First-principles data

near-interface Ga dangling bond (3 × N back bonds) with OH added, Si₃N₄ on polar Al₀.₂₅Ga₀.₇₅N faces, within Al₀.₂₅Ga₀.₇₅N at 0.6 Å from interface 1, formed by Si₃N₄ and the metal-polar (0001) surface of Al₀.₂₅Ga₀.₇₅N | HSE06 (remark: one site in one model; a metastable level; a lower structure may be missing; the passivant also bonds to other atoms; the carrier is trapped on other atoms nearby; its depth differs with its charge; this method missed its lab check) | thermodynamic charge transition level ε(+2/+1) referenced to the Al₀.₂₅Ga₀.₇₅N valence band maximum: 1.06 eV
diamond cubic Si (Fd3̄m), substitutional Cd impurity (Cd_Si), total spin moment of 2 μB in the 0 charge state and 1 μB in the -1 charge state | r²SCAN (remark: the spin is unsure; such energies were too low in their lab check) | vertical PL energy, conduction band electron captured by the defect at q = 0: 0.38 eV | vertical excitation energy from the defect level to the CBM, initial charge state -1: 0.50 eV | vertical luminescence energy for valence-band hole capture, initial defect charge -1: 0.28 eV | vertical valence-band-to-defect transition energy, initial charge 0: 0.40 eV
zinc-blende CdTe (F-43m), Ag on Cd's site next to interstitial H, charge 0, atom: Te with 1 Ag at 2.72 Å and 3 Cd at 2.81 to 2.82 Å, 2.7 Å from the defect | r²SCAN | QTAIM atomic charge of Te in the ground state: -0.53 e | shift in the QTAIM atomic charge of Te from its value in the defect-free crystal: 0.07 e
tetragonal SrTiO3 (I4/mcm), Tc on Ti's site, charge +1, spin 1, about C1 symmetry, nucleus: O with 2 Ti at 1.87 to 2.04 Å and 2 Sr at 2.73 Å, 4.37 Å from the atom with the most spin, mean of 2 alike | r²SCAN on HSE06 geometries (remark: some of the distortion may be the host's own) | CQ(¹⁷O): -0.76 MHz | net spin within the atom's Voronoi cell: 0.007 electrons
c-BN, C-vacancy pair (C_B–V_N), q = +1, C3v | RPBE at r²SCAN's lattice | mean separation of the defect's carbon atom from 3 neighbouring nitrogen atoms: 1.480 Å
β-Ga₂O₃ (C2/m), Zn at the Ga position (Zn_Ga), 4-fold O-coordinated Ga site, mean distance 1.84 Å, total magnetic moment 1 μB for q = 0 and 0 μB for q = -1, metastable configuration for q = -1 | DD-r²SCAN (remark: such values missed their lab check) | Franck–Condon energy EFC in final charge state 0, from the ground-state geometry of initial charge state -1: 1.23 eV | Huang–Rhys factor S for relaxation in charge state 0 from the geometry of charge state -1: 33 | effective mode energy in charge state 0, one-dimensional 0/-1 configuration coordinate: 31 meV | Franck–Condon energy EFC in final charge state -1, from the ground-state geometry of initial charge state 0: 1.44 eV | Huang–Rhys factor S for relaxation in charge state -1 from the geometry of charge state 0: 35 | effective mode energy in charge state -1, one-dimensional 0/-1 configuration coordinate: 37 meV
amorphous In-Ga-Zn oxide (In:Ga:Zn = 3:1:1), O atom (bonded to 2 Ga and 1 Zn; 2.70 Å from the defect) at interstitial H (charge -1; as a hydroxyl; nearest metals Ga at 2.4 Å, Ga at 2.4 Å, In at 3.0 Å, In at 3.0 Å and Zn at 3.3 Å) | HSE06 on r²SCAN geometries (remark: such values missed their lab check; a learned potential made the glass; metals trap two of the electrons, and in HSE06 such forms are almost never as stable as charge +1; includes a lasting rearrangement of the glass) | C_Q (e²qQ/h) of ¹⁷O: 5.96 MHz
zinc-blende ZnS (F4̄3m), Sn at the Zn position (Sn_Zn) | DD-RSH-CAM | d_min(Sn–S), q = +2: 2.37 Å | magnitude of the Sn displacement from its lattice site for defect charge +2: 0.01 Å | d_min(Sn–S), q = +1: 2.50 Å | magnitude of the Sn displacement from its lattice site for defect charge +1: 0.07 Å | d_min(Sn–S), q = 0: 2.60 Å | magnitude of the Sn displacement from its lattice site for defect charge 0: 0.71 Å
SiCl2CH3 adsorbed on Mo/Si-terminated tetragonal MoSi2(110) | rev-vdW-DF2 (remark: this method missed its lab check) | formation energy referenced to gas-phase CH₄, SiH₄, HCl and H₂: -2.97 eV
Ni₃Si (Pm3̄m), He interstitial defect (Heᵢ), lowest-energy site, He coordinated by 3 Ni and 1 Si | r²SCAN | shortest helium-nickel distance: 1.68 Å | shortest helium-silicon distance: 2.14 Å | separation of the helium atom from the closest ideal He-neighboring nickel lattice site: 1.44 Å
the reaction Mo(NH3)(PF3)2* → Mo(PF3)2* + NH3* on Mo/N-terminated β-Mo2N(001) | harmonic transition-state theory on r²SCAN+rVV10//rev-vdW-DF2 (remark: the same calculation in rev-vdW-DF2 missed its lab check on barriers; the program warned about an electronic state) | log10 of the reverse reaction rate per site in s⁻¹ at unit coverages and 300 °C: 5.1
bare (0001) β-Si₃N₄, Cl atom (bonded to Cl, and to Si of the surface) of intact adsorbed Cl2, coverage = 0.67/nm2 | PBEsol ΔSCF on r²SCAN+rVV10 geometries (remark: not checked against measurements; the surface is metastable, as it has a lower form; at best metastable, as a reacted form is lower; less sure, as electrons probably drifted into a level that the hole pulls down) | Cl 2p3/2 binding energy shift relative to Cl bonded to Cl in gas-phase Cl₂: -1.36 eV